First-principles data

Sr3Bi2Se6 (R-3m) by r2SCAN+rVV10 → electron band mass 0.35 m_0
V7Ru (I4/mmm) by r2SCAN (remark: metallic, and in good metals electrons carry most of the heat) → K/G 4.33, compressional wave velocity 6.26 km s⁻¹, transverse sound velocity 2.63 km s⁻¹, Debye-averaged speed of sound 2.97 km s⁻¹, T_Debye 375 K, κL,min 1.1 W/mK